Calculations on AgRhS2 (space group R-3m) with r2SCAN yield a formation energy of -0.47 eV per atom. With r²SCAN+rVV10, we obtain for C₄H₃AgN₂O (space group #14) a formation energy of -0.12 eV per atom. With r2SCAN, we obtain for CuTi₂Sb₃ (space group #115) a formation energy of -0.33 eV per atom. Calculations on FeAg₂GeSe₄ (space group #31) with r2SCAN yield a formation energy of -0.27 eV per atom. Experiment gives FeAg2GeSe4 (phase not stated) a formation enthalpy of -228.7 kJ/mol (298 K, first of two phase regions, EMF of galvanic cells). Calculations on indium(I) chloride (InCl) (space group #63) with r²SCAN+rVV10 yield a formation energy of -1.00 eV per atom. In the lab, InCl (cubic, P213) shows a formation enthalpy of -186 kJ/mol. With r²SCAN+U, we obtain for MnAgAs₂O₇ (space group #5) a formation energy of -1.39 eV per atom. Calculations on cadmium selenite (CdSeO₃) (space group #62) with r2SCAN yield a formation energy of -1.12 eV per atom. Measurements on CdSeO3 (phase not stated) find a formation enthalpy of -139.1 kcal/mol (298 K). Calculations on anti-CdI2-type dititanium oxide (space group #164) with r2SCAN yield a formation energy of -1.98 eV per atom. With r2SCAN, we obtain for BiScB₂O₆ (space group #148) a formation energy of -2.63 eV per atom. Calculations on MnVF₅·2H₂O (space group #74) with r²SCAN+U yield a formation energy of -2.18 eV per atom. Calculations on BaBiO(AsO4) (space group P-1) with r2SCAN yield a formation energy of -2.00 eV per atom. Calculations on Cs4CaNi3F12 (space group R-3m) with r²SCAN+U yield a formation energy of -2.92 eV per atom. Calculations on tin(IV) pyrophosphate (SnP₂O₇) (space group #2) with r2SCAN yield a formation energy of -2.24 eV per atom. With r²SCAN+rVV10, we obtain for KNdTe2 (space group R-3m) a formation energy of -1.68 eV per atom. Calculations on NiNbAs (space group #62) with r2SCAN yield a formation energy of -0.59 eV per atom. With r2SCAN, we obtain for Ti₆C₂N (space group #136) a formation energy of -0.99 eV per atom. Calculations on FeOSe (space group #14) with r2SCAN yield a formation energy of -0.58 eV per atom. With r²SCAN+U, we obtain for NiAgF₃ (space group #63) a formation energy of -1.86 eV per atom. With r²SCAN+rVV10, we obtain for Zn3BeTe4 (space group I-42m) a formation energy of -0.51 eV per atom. Calculations on GeV₂O₆ (space group #2) with r²SCAN+U yield a formation energy of -2.22 eV per atom. With r²SCAN+U, we obtain for VSr₂O₄ (space group #33) a formation energy of -2.99 eV per atom. With r²SCAN+rVV10, we obtain for C5H4O4 (space group Cmcm) a formation energy of -0.36 eV per atom. With r2SCAN, we obtain for Cr₄MnZnS₈ (space group #216) a formation energy of -1.09 eV per atom. With r2SCAN, we obtain for RbSm(CO3)2 (space group C2/c) a formation energy of -2.31 eV per atom.